First-principles data

| Compound | System | Method | Remark | Result |
|---|---|---|---|---|
| a-HfO$_{2}$ on a-InGaZn$_{4}$O$_{7}$ | O vacancy with 2 N in place of 2 O beside it (charge +6; 1.3 Å into the amorphous InGaZn4O7 from the interface; nearest its centre are N at 1.5 Å, N at 1.9 Å and O at 1.9 Å) in a stack | PBEsol on HSE06 geometries | atoms' shifts narrowly missed their lab check; one small model of the interface; includes a wider rearrangement of the stack; an unsure alignment; atoms move off their sites; the defect has rebonded away from its first site | initial-state O 1s binding-energy shift caused by the defect (one atom 1.9 Å from the defect's centre) 3.87 eV; initial-state Ga 2p binding-energy shift caused by the defect (one atom 2.0 Å from the defect's centre) 1.25 eV; initial-state O 1s binding-energy shift caused by the defect (one atom 2.1 Å from the defect's centre) 3.07 eV; initial-state Zn 2p binding-energy shift caused by the defect (one atom 2.5 Å from the defect's centre) 0.74 eV; initial-state O 1s binding-energy shift caused by the defect (one atom 2.6 Å from the defect's centre) 0.27 eV; initial-state Zn 2p binding-energy shift caused by the defect (one atom 2.8 Å from the defect's centre) 0.59 eV |
| metal-insulator-metal stack (monoclinic HfO$_{2}$(010), Mo(110) electrodes, O excess of 5.6 atoms/nm²) | Mg on Hf's site (3.2 Å into the monoclinic HfO2(010) from the electrode's outer plane; nearest its centre are Mg at 0.0 Å, O at 2.0 Å and O at 2.0 Å) in a stack | PBEsol on r²SCAN geometries | atoms' shifts narrowly missed their lab check; one small model of the interface | initial-state O 1s binding-energy shift caused by the defect (one atom 2.0 Å from the defect's centre, the lower in value of 2 sorts there) -0.42 eV; initial-state O 1s binding-energy shift caused by the defect (one atom 2.0 Å from the defect's centre, the higher in value of 2 sorts there) -0.32 eV; initial-state O 1s binding-energy shift caused by the defect (one atom 2.1 Å from the defect's centre, the lower in value of 2 sorts there) -0.60 eV; initial-state O 1s binding-energy shift caused by the defect (one atom 2.1 Å from the defect's centre, the higher in value of 2 sorts there) -0.47 eV; initial-state O 1s binding-energy shift caused by the defect (one atom 2.2 Å from the defect's centre) -0.22 eV; initial-state O 1s binding-energy shift caused by the defect (one atom 2.3 Å from the defect's centre) -0.69 eV |
| Al$_{2}$O$_{3}$-covered Al$_{0.25}$Ga$_{0.75}$N(0001) | O vacancy (charge +2; 1.7 Å into the amorphous Al2O3 from the interface at the N face (000-1) of Al0.25Ga0.75N; nearest its centre are O at 1.4 Å, Al at 1.9 Å and Al at 2.1 Å) in a stack | PBEsol on HSE06 geometries | atoms' shifts narrowly missed their lab check; one small model of the interface; the glass has partly ordered; includes a wider rearrangement of the stack | initial-state O 1s binding-energy shift caused by the defect (one atom 3.3 Å from the defect's centre) 1.22 eV; initial-state Al 2p binding-energy shift caused by the defect (one atom 3.3 Å from the defect's centre) 1.44 eV; initial-state Al 2p binding-energy shift caused by the defect (one atom 3.4 Å from the defect's centre) 1.09 eV; initial-state O 1s binding-energy shift caused by the defect (one atom 3.4 Å from the defect's centre) 0.47 eV |
| HfO$_{2}$/SiO$_{2}$ on (001) Si$_{0.75}$Ge$_{0.25}$ coherently strained to silicon | interstitial H (charge -1; 2.0 Å into the amorphous SiO2 from the Si0.75Ge0.25/SiO2 interface at the channel's lower face; nearest its centre are H at 0.0 Å, Si at 1.5 Å and O at 2.5 Å) in a stack | PBEsol on HSE06 geometries | atoms' shifts narrowly missed their lab check; one small model of the interface; the alloy is an ordered stand-in; atoms move off their sites | initial-state O 1s binding-energy shift caused by the defect (one atom 3.7 Å from the defect's centre, the lower in value of 2 sorts there) -0.27 eV; initial-state O 1s binding-energy shift caused by the defect (one atom 3.7 Å from the defect's centre, the higher in value of 2 sorts there) -0.07 eV; initial-state Si 2p binding-energy shift caused by the defect (one atom 3.7 Å from the defect's centre) 0.02 eV |
| amorphous Al2O3 on amorphous InGaZnO4 | O vacancy (charge 0; 0.2 Å into the amorphous InGaZnO4 from the interface; nearest its centre are Ga at 1.5 Å, Zn at 1.6 Å and Al at 2.2 Å) in a stack | PBEsol on HSE06 geometries | atoms' shifts narrowly missed their lab check; one small model of the interface | initial-state O 1s binding-energy shift caused by the defect (one atom 2.7 Å from the defect's centre) 0.18 eV; initial-state O 1s binding-energy shift caused by the defect (one atom 2.8 Å from the defect's centre, the 3rd highest in value of 3 sorts there) -0.34 eV; initial-state O 1s binding-energy shift caused by the defect (one atom 2.8 Å from the defect's centre, the 2nd highest in value of 3 sorts there) 0.02 eV; initial-state O 1s binding-energy shift caused by the defect (one atom 2.8 Å from the defect's centre, the highest in value of 3 sorts there) 0.10 eV; initial-state O 1s binding-energy shift caused by the defect (one atom 2.9 Å from the defect's centre) 0.40 eV; initial-state Al 2p binding-energy shift caused by the defect (one atom 3.0 Å from the defect's centre) -0.11 eV |
| a-Al$_{2}$O$_{3}$ on a-InGaZn$_{4}$O$_{7}$ | O vacancy (charge 0; 1.0 Å into the amorphous InGaZn4O7 from the interface; nearest its centre are Ga at 1.7 Å, Zn at 1.7 Å and O at 2.9 Å) in a stack | PBEsol on HSE06 geometries | atoms' shifts narrowly missed their lab check; one small model of the interface; includes a wider rearrangement of the stack; atoms move off their sites | initial-state O 1s binding-energy shift caused by the defect (one atom 3.4 Å from the defect's centre, the 2nd highest in value of 3 sorts there) -0.04 eV; initial-state O 1s binding-energy shift caused by the defect (one atom 3.4 Å from the defect's centre, the highest in value of 3 sorts there) 0.61 eV; initial-state Al 2p binding-energy shift caused by the defect (one atom 3.5 Å from the defect's centre) -0.01 eV; initial-state O 1s binding-energy shift caused by the defect (one atom 3.5 Å from the defect's centre) -0.20 eV; initial-state Zn 2p binding-energy shift caused by the defect (one atom 3.5 Å from the defect's centre) 0.14 eV |